First-principles data

3 H added to a Ga vacancy near the interface of a-Al2O3 deposited on a-InGaZnO4, 2.2 angstroms inside the InGaZnO4 (amorphous) from interface 1
functional: r2SCAN
remark: one site in one model; an unsure charge correction; the passivant doesn't stay bonded at the defect; the defect moves or rebonds away from this site; its depth differs with its charge; includes a wider rearrangement of the stack; not checked against measurements
binding energy (positive if bound) relative to 3 separate atoms of interstitial H 4.7 Å into the amorphous InGaZnO4, Fermi level at mid-gap of amorphous InGaZnO4: 0.83 eV
Eb (positive = bound) vs. 3 isolated interstitial H atoms 4.7 Å into a-InGaZnO4, EF at the CBM of a-InGaZnO4: 1.28 eV